DFT (r2SCAN) gives monoclinic CaF₅Ga (C2/c) a second-order elastic constant C44 of 40.8 GPa, a second-order elastic constant C55 of 61.1 GPa, a second-order elastic constant C66 of 20.2 GPa, a second-order elastic constant C15 of 58.8 GPa, a second-order elastic constant C25 of -20.1 GPa and a second-order elastic constant C35 of -22.6 GPa.
DFT (r2SCAN) gives TiMn2Rh3 (Cmmm) an average QTAIM atomic volume of Ti of 9.0 Å^3, an average QTAIM atomic volume of Mn of 10.8 Å^3 and an average QTAIM atomic volume of Rh of 18.3 Å^3.
DFT (r2SCAN) gives KLi2TlF6 (R3) an effective mass of electrons of 0.82 m_e.
r²SCAN+rVV10 shifted to the HSE06 gap predicts that monoclinic Te₄TiY₂ (C2/m) has a refractive index n at 43° from [010] (λ = 589 nm) of 3.19, a refractive index n at 48° from [010] (λ = 589 nm) of 3.37 and a RI at 589 nm (19° from the c axis) of 3.24.